Computed values

We ran B3LYP-D4/C-PCM with no outer waters on [TiF(OH)4]²⁻(aq) (trigonal bipyramid, multiplicity 2) and found that its bond distance d(O–H) for the H with the most positive atomic charge is 0.968 Å, its vibrational ZPE is 132.2 kJ mol⁻¹ and its CN of Ti is 5. We ran r²SCAN+rVV10 on the reaction La-O + CH3OH → La-OCH3 + H-O of one molecule with one La-O bond in amorphous-phase La2Si2O7 (at one 2.36 Å bond picked for a low transition state, with the attacked La bonded to 6 O, and the leaving O to 1 Si and 2 La at angles of 101° and 165° to the bond, before the molecule comes) (remark: a learned potential made the glass) and found that its attacked-La Bader charge is 2.17 e and its partial charge (Bader) on the leaving O is -1.55 e. We ran transition-state theory with Eckart tunneling on CCSD(T)//ωB97X-D3(BJ) on Nb(OH)2Cl3 + H2O → Nb(OH)3Cl2 + HCl (gas-phase protonolysis) (remark: the same calculation in ωB97M-V missed its lab check on rates; its basis overbinds saddles with such heavy atoms, so the barrier is probably too low) and found that its log10 k at 100 °C (high-pressure limit, k in cm³ molecule⁻¹ s⁻¹) is -15.0, its log10 k at 200 °C (high-pressure limit, k in cm³ molecule⁻¹ s⁻¹) is -14.6, its log10 k at 300 °C (high-pressure limit, k in cm³ molecule⁻¹ s⁻¹) is -14.3 and its log10 k at 400 °C (high-pressure limit, k in cm³ molecule⁻¹ s⁻¹) is -14.0. We ran HSE06 on a vanadium atom occupying a Dy lattice site in Dy2O3 (space group No. 206) (Wyckoff 24d, CN = 6 (O), d_avg = 2.28 Å) (remark: this method missed its lab check on levels) and found that its emission bandwidth at 300 K for electron capture by a center of charge +1 is 0.79 eV. When Li on In's site in zinc-blende InP (space group F-43m) (charge -2, Td symmetry) is calculated with r²SCAN, the ⟨d(Li–P)⟩ (defect Li, 4 neighbors, 64-site cell, 1 k-point) is 2.453 Å and the total magnetic moment (spin contribution) is 0 μ_B. When a Co atom occupying an In lattice site in ZnInGaO4 (space group No. 160) (ordered cell, defect charge +1, 1 unpaired e⁻, free-carrier scattering omitted, isotropic average) is calculated with PBEsol (partly with r²SCAN force constants) + T-matrix and Boltzmann transport (remark: the same calculation in r2SCAN missed its lab check on dopants that give free carriers; the defect's scattering is probably a little low; leaves out scattering by the defect's spin or reorientation; the change in the bonds probably reaches beyond the atoms calculated; the real, disordered material conducts heat much less well; sensitive to a small gap between the defect's levels), the lattice thermal conductivity κL (300 K, 1e17 defects/cm³) is 22.7 W/m-K, the lattice thermal conductivity at 300 K for a defect concentration of 1 × 10¹⁸ cm⁻³ is 22.7 W/m-K, the kL (300 K, defect conc. 1e19 cm⁻³) is 22.4 W/m-K, the 300 K lattice thermal conductivity at a defect density of 1E20 cm-3 is 19.9 W/m-K and the phonon heat conductivity for 1 × 10²¹ defects per cubic centimeter at 300 K is 12.5 W/m-K. We ran RPBE + harmonic transition-state theory on rescaled r²SCAN geometries and vibrations on an excess carbon atom in a-Mo2C (average over simulation cells, without tunneling correction) (remark: not checked against measurements; a most stable site has a host atom moved to another place, and a lower one may have been missed; mostly host atoms move at a saddle, so the prefactor is poor; exchange with the host's own atoms wasn't searched, and may be easier; for H in metallic glasses such barriers are mostly above the measured ones; a learned potential made the glass; may be off by several orders of magnitude) and found that its log10 of the diffusion coefficient in m²/s at 25 °C is -49.1, its log10 of the diffusion coefficient in m²/s at 100 °C is -40.5 and its log10 of the diffusion coefficient in m²/s at 400 °C is -25.4. We ran optB88-vdW on rev-vdW-DF2 geometries on an ordered monolayer of the sulfonic acid C8H18O3S (R-SO3H → RSO3* + ½ H2, R = octyl) on (111) face of bare nickel (coverage 4.81 molecules nm⁻², 1 per surface cell) (remark: not checked against measurements; uncertain by about 0.2 μB) and found that its spin moment of the ferromagnetic slab after coating minus that before is 0.2 μB per molecule. When H_i in the interfacial region of GeO2 on Ge(110) (0.9 Å into the amorphous GeO2 from interface 2, bonded to 1 O at charge +1, bonded to 1 O at charge -1, Fermi level at the VBM of Ge, against H2 molecules) is calculated with r²SCAN (remark: one site in one model; the H stays a proton, with its electrons on the stack's own atoms; not checked against measurements), the defect formation energy in charge state 0 is 0.59 eV. We ran optB88-vdW//rev-vdW-DF2 on CH2C(C)OH(a) → CHC(C)OH(a) + H(a) on the Ir(100) facet (remark: the same calculation in rev-vdW-DF2 missed its lab check) and found that its activation energy (Ea) relative to the adsorbed reactant state is 0.56 eV. When B-segregated Ru(0001)/TiN(001) coincidence interface (A = 1.01 nm² per solute, coincidence lattice of 16:11 surface meshes, azimuthal rotation 4.3°, TiN strained by 3.1% and -0.2%) is calculated with RPBE (remark: the same calculation in r2SCAN missed its lab check; an idealized interface, with no sites tried inside the TiN), the Rice-Wang strengthening energy per solute atom (positive = strengthening, negative = embrittling), solute remaining on the Ru surface is 0.51 eV. We ran HSE06 on r²SCAN geometries on an O atom (bonded to 2 Ga and 1 Zn; 3.46 Å from the defect) at an O vacancy with one H 3.4 Å away (charge +1; as H on metal; the missing O was bonded to 2 Ga and 1 Zn; the metals nearest to the vacant site are Ga at 1.7 Å, Ga at 2.0 Å, Zn at 2.1 Å, Ga at 3.3 Å and Zn at 3.4 Å) in amorphous Ga-Zn oxide (Ga:Zn = 2:1) (remark: such values missed their lab check; a learned potential made the glass) and found that its ¹⁷O NMR quadrupolar coupling parameter C_Q is 5.70 MHz.